r²SCAN, with independent particles predicts that monoclinic TaNb2C3 [#12] (gap: HSE06, wavelength: 343, period: 94, width: 28, height: 141) has a n_film(343 nm) of 3.44 and a thin-film extinction coefficient (k) at λ = 343 nm of 1.67.